Computed values

Task: estimate the OFR2 result for Pd21Pb2P6 (Fm-3m).
Answer: calculated band gap Eg 0.00 eV